Calculated properties

## ordered MoSe$_{0.75}$Te$_{1.25}$ (space group Pm), ε$_{biax}$ = +2% in the (001) plane
PBE+D3(BJ) results
longest distance from Te to its first shell of neighbours: 2.833 Å
strain normal to the (001) plane: -2.363 %

## GeSc$_{2}$Se$_{2}$Te$_{2}$ (space group Pmm2)
DFT-PBE results
longest distance from Te to its first shell of neighbours: 2.980 Å

## Re2WMoTe8 (space group Pm), at 6 GPa
PBE+D3(BJ) results
longest distance from Te to its first shell of neighbours: 2.774 Å
change in volume: -8.898 %

## Cd$_{3}$Mg$_{2}$Te$_{6}$Zn (space group C222), +0.5% uniaxial deformation along [100]
DFT-r2SCAN results
longest distance from Te to its first shell of neighbours: 2.844 Å
mean transverse strain: -0.194 %